PBEsol gives Zn2SSe (R3m) a lattice constant a of 3.886 Å and a lattice constant c of 19.06 Å.